Computed values

[HSEsol] ordered In₀.₇₅Ga₀.₂₅Sb [#215] (remark: doubtful: it includes the strain energy of another functional's geometry): formation energy referenced to the F4̄3m phases of GaSb and InSb = 11.76 meV/atom